Simulation summary

the gas-phase dissociative electron attachment e⁻ + RuCpEt(CO) → RuEt(CO)⁻ + Cp was studied in B2GP-PLYP-D3(BJ)//ωB97X-D3(BJ) (remark: not checked against measurements; a ground state's spin is unsure), where its thermochemical threshold at 0 K equals 3.13 eV.

An O atom (of a hydroxyl; neighbours Zn at 2.10 Å (which has 4 O), In at 2.25 Å (6 O), In at 2.32 Å (6 O); H at 0.973 Å; 0.97 Å from the defect) at interstitial H (charge +1; as a hydroxyl; nearest metals Zn at 2.3 Å, Zn at 2.5 Å, In at 2.5 Å, In at 2.7 Å and In at 2.9 Å) in amorphous 5:1:6 indium-gallium-zinc oxide was studied in r2SCAN with half a core hole (remark: such values missed their lab check; a learned potential made the glass), where its O K-edge XANES onset shift (same atom, with defect minus without) equals 2.29 eV and its shift in the center of gravity of the O K-edge absorption relative to the same atom without the defect equals 1.33 eV.

Within transition-state theory with Eckart tunneling on ωB97M-V//ωB97X-D3(BJ), the gas-phase oxidative addition CoCp(CO) + H2 → CoH2Cp(CO) (remark: this method missed its lab check on rates; needs a change of spin, so may be far slower; overstated, as the saddle lies below the reactants; may be far slower at low pressure; a path in another spin may be far faster) is found to have a log10 k (k in cm³ molecule⁻¹ s⁻¹, 100 °C, singlet path, high-pressure limit) of -11.7, a log10 k (k in cm³ molecule⁻¹ s⁻¹, 200 °C, singlet path, high-pressure limit) of -12.0, a log10 k (k in cm³ molecule⁻¹ s⁻¹, 300 °C, singlet path, high-pressure limit) of -12.2 and a log10 k (k in cm³ molecule⁻¹ s⁻¹, 400 °C, singlet path, high-pressure limit) of -12.3.

Within r²SCAN, a face-centered cubic random alloy of composition Al0.917Mg0.083 is found to have an average Bader charge of Al of -0.14 e and an average Bader charge of Mg of 1.54 e.

Within r2SCAN+rVV10//rev-vdW-DF2, the surface reaction MoF3_ads → MoF2_ads + F_ads on single-crystal Mo(110) (remark: the same calculation in rev-vdW-DF2 missed its lab check) is found to have an E_TS − E_IS, with the adsorbed reactant as initial state of 0.34 eV.

Rh3Se8 (space group #148) (r2SCAN structure) was studied in r²SCAN, where its product of bulk resistivity and electron mean free path for current along a, with constant mean free path equals 26.7 ×10⁻¹⁶ Ω m², its ρ₀λ product along c (constant mean free path approximation) equals 142 ×10⁻¹⁶ Ω m² and its ρ×λ figure of merit (constant mean free path, from the isotropic average of the conductivity tensor) equals 36.7 ×10⁻¹⁶ Ω m².

An O atom (bonded to 1 In, 1 Ga and 1 Zn at 1.83 to 1.99 Å) in amorphous 5:1:3 indium-gallium-zinc oxide (defect-free, quenched sample 3) was studied in HSE06 on r2SCAN geometries (remark: such values missed their lab check; a learned potential made the glass), where its ¹⁷O quadrupole coupling constant (C_Q) equals 5.25 MHz.

Within HSE06 ΔSCF on r2SCAN+rVV10 geometries, a Si atom (bonded to N and 3 C) of intact adsorbed trimethyl(pyrrolidino)silane on amorphous Al2O3 with a surface OH density of 7.2 nm⁻² (coverage 0.90 per nm²) (remark: not checked against measurements; one small patch, and a learned potential made the glass; the surface is metastable, as it has a lower form; a bond of the surface opens) is found to have a core-level Si 2p3/2 binding-energy shift (relative to Si bonded to N and 3 C in gaseous SiMe3(NC4H8)) of 0.76 eV.

the isolated neutral Na–K diatomic system (lowest electronic state found, head-on collision, by centre-of-mass energy) was studied in scalar-relativistic CCSD(T) (remark: not checked against measurements), where its minimum approach distance at an energy of 1000 eV equals 0.4014 angstrom and its minimum approach distance at an energy of 3000 eV equals 0.2428 angstrom.

Sc-substituted polar orthorhombic HfO2 with Sc on 6.25% of cation sites, having compensating vacancies on 1.56% and uncompensated vacancies on 3.12% of its O sites (stress-free, one quasi-random Hf30Sc2O61 cell, single domain, axis 1 the long one and 3 along the polarization as counted from fluorite) was studied in GGA-PBEsol (remark: not checked against measurements), where its piezo coefficient d33 equals -2.8 pm/V, its piezo coefficient d31 equals -2.0 pm/V, its piezo coefficient d32 equals -1.7 pm/V, its piezo coefficient d15 equals -2.4 pm/V, its piezo coefficient d24 equals 7.5 pm/V and its effective thin-film piezoelectric constant d33,f, clamped in plane, along c equals -4.02 pm/V.

Within r²SCAN, an In atom (bonded to 6 O; 3.94 Å from the defect) at an O vacancy (charge +2; the missing O was bonded to 1 In, 1 Ga and 1 Zn; nearest metals Zn at 2.0 Å, In at 2.3 Å, Ga at 2.5 Å, Zn at 3.1 Å and In at 3.3 Å) in amorphous InGaZnO4 (cooled at 270 K/ps) (remark: such values missed their lab check, which had only other elements; a learned potential made the glass) is found to have a ¹¹⁵In quadrupolar coupling constant C_Q of 149 MHz and an electric-field-gradient (EFG) asymmetry η of 0.23.

Within DD-PBE0 on r2SCAN+rVV10 geometries, a perovskite SrHfO3 supercell of 8 formula units with 2 O replaced by N and another 1 O removed (lowest arrangement found, stress-free, space group P1) (remark: not checked against measurements) is found to have a calculated energy band gap of 3.9 eV.